First-principles data

crystal; case; functional; remark; result
amorphous In-Ga-Zn-O (In:Ga:Zn = 1:3:6); O atom (bonded to 1 Ga and 3 Zn at 1.88 to 2.00 Å), melt-quench model no. 5, without defects; LAK on r2SCAN geometries; "such values missed their lab check; a learned potential made the glass"; ¹⁷O NMR quadrupolar coupling parameter C_Q -2.82 MHz
non-crystalline In-Zn oxide of metal composition In:Zn = 5:1; O atom (bonded to 3 In and 1 Zn at 2.07 to 2.19 Å), melt-quench model no. 4, without defects; r2SCAN with semicore states; "such values missed their lab check; a learned potential made the glass"; ¹⁷O NMR quadrupolar coupling parameter C_Q 1.86 MHz
non-crystalline In-Ga oxide of metal composition In:Ga = 2:1; "O atom (bonded to 3 In and 1 Ga; to 2 In and 1 Ga without the defect; 2.55 Å from the defect) at interstitial H (charge -1; as H on metal; nearest metals In at 1.7 Å, Ga at 2.6 Å, In at 2.8 Å, In at 3.0 Å and In at 3.4 Å)"; HSE06 on r2SCAN geometries; "such values missed their lab check; a learned potential made the glass; usually not the lowest form at this charge; includes a lasting rearrangement of the glass"; ¹⁷O NMR quadrupolar coupling parameter C_Q 4.74 MHz
non-crystalline Ga-Zn oxide of metal composition Ga:Zn = 5:1; "O atom (bonded to 1 Ga and 2 Zn; to 2 Ga and 2 Zn without the defect; 3.21 Å from the defect) at interstitial H (charge +1; as a hydroxyl; nearest metals Ga at 2.3 Å, Ga at 2.5 Å, Zn at 2.6 Å, Ga at 2.6 Å and Zn at 3.1 Å)"; r2SCAN; "such values missed their lab check; a learned potential made the glass"; "¹⁷O NMR quadrupolar coupling parameter C_Q 4.94 MHz; quadrupolar asymmetry 0.76"